DFT results

HSE06 hybrid DFT run on YAlSi2 in P-3m1 finished: computed electronic band gap = 0.00 eV
DFT (PBEsol) run on La4BiAs2Te in P2/m finished: volume per atom = 31.1 A^3/atom